First-principles data

In$_{3}$GaAl$_{2}$As$_{6}$ [Pm] by revPBE+D3(BJ) (remark: doubtful: it includes the strain energy of another functional's geometry) → mixing energy relative to In$_{2}$AlAs$_{3}$ and Ga$_{2}$AlAs$_{3}$ in the Pm structure 13.43 meV atom⁻¹